When LuNb$_2$Al$_4$ [I4/mmm] (+1% equibiaxial strain in (001)) is calculated with DFT (PBEsol), the volume is 18.1 Å³/atom. We ran DFT (PBEsol) on Y$_3$SnN [Pm$\bar{3}$m] (remark: doubtful: two programs disagree under PBEsol) and found that its volume is 21.3 Å³/atom. We ran PET-MAD-S 1.6 (machine-learned potential) on Ba$_4$Ru$_2$SO$_7$ [C2/m] and found that its volume is 16.4 Å³/atom. We ran r²SCAN+rVV10 on PtWS$_4$ [R$\bar{3}$m] and found that its volume is 19.3 Å³/atom.